First-principles data

Crystal	Space group	Case	Functional	(S²σ/τ)_max at T = 300 K [×10¹⁰ W/(m K² s)]	(S²σ/τ)_max at T = 600 K [×10¹⁰ W/(m K² s)]	(S²σ/τ)_max at T = 900 K [×10¹⁰ W/(m K² s)]
Ca2HfTiO6	P21/c	conduction electrons	HSE06 with spin–orbit coupling	25	56	78
SrSc2O4	Pnma	electrons	HSE06 with spin–orbit coupling	4.4	12	21